At the r²SCAN level, MgLa2Si2 in P4/mbm shows an electronic DOS in a window of about ±0.4 eV centered on the Fermi energy of 0.356 states/eV per atom.
According to PBEsol, the (11-20) facet of hexagonal Cr4ZnC2P in #187 (thickness t = 4.3 Å) has a surface energy γ of 2.5 J/m^2.
At the PBEsol level, the (100) surface of CaBe2N2 in I4/mcm (8.3 Å film) shows a surface energy γ of 2.5 J/m^2.
At the r²SCAN level, a (001)-oriented film of ZnWO4 (~8 Å slab cut parallel to the {101} planes of the tetragonal parent structure) shows an ionisation energy of 7.4 eV.
At the HSE06 level, a neutral vacancy on the platinum sublattice in orthorhombic Y5Rh2Pt in #69 (supercell of 32 atoms) shows an electronic DOS in a window of about ±0.4 eV centered on the Fermi energy of 0.696 states/eV per atom.
According to PBEsol, a (11-20)-oriented film of RuB (thickness t ≈ 7 Å) has a unit cell dimension a of 2.840 Å, a lattice constant b of 4.919 Å, an average nearest-neighbor distance of 2.081 Å and a distance between the outermost atomic planes of 5.599 Å.
At the PBEsol level, a potassium-on-strontium substitution in cubic BaSrTiNbO6 in #216 (sublattice concentration 1/4) (remark: doubtful: the k-mesh, or the interpolation on it, may be too coarse) shows an electronic DOS in a window of about ±0.4 eV centered on the Fermi energy of 0.174 states/eV per atom.
At the MACE-MPA-0 (machine-learned potential) level, orthorhombic NbRhNi in #38 shows a bulk modulus K of 207 GPa.
According to PBEsol+DMFT, rhombohedral Ti9GeTe17 in #160 has a max. long-lived d moment (PM state) of 0.099 μ_B and a largest instantaneous d-shell magnetic moment of 1.556 μ_B.
According to r²SCAN+rVV10+SOC, a germanium-on-bismuth substitution (site 2 of 2) in trigonal CuBi4Te7 in #164 (sublattice concentration 1/12) (remark: doubtful: it includes the strain energy of another functional's geometry) has an energy of substitution of 0.6 eV.
According to mBEEF, Hf6ZrC3N4 in C2/m has an electronic DOS in a window of about ±0.4 eV centered on the Fermi energy of 0.198 states/eV per atom.
At the mBEEF level, the (100) facet of tetragonal YbCr2Si2 in #139 (thickness t = 7.4 Å) (remark: doubtful) shows an electron work function of 4.2 eV.
According to r²SCAN, the (11-20) facet of trigonal ordered AlAs0.25Sb0.75 in #156 (thickness t = 6.4 Å) has an ionisation energy of 5.3 eV.
According to PBEsol+D3(BJ), orthorhombic Cu2HgSiO4 in #31 (remark: doubtful: it includes the strain energy of another functional's geometry) has an E_f of -1.2 eV/atom.
At the PBEsol+DMFT level, YMoO4 in I41/amd shows a max. long-lived d moment (PM state) of 0.818 μ_B and a largest instantaneous d-shell magnetic moment of 1.633 μ_B.
At the r²SCAN level, monoclinic Pd7Sn4Pb4 in #6 shows a mean atomic volume of 21 Å3/atom.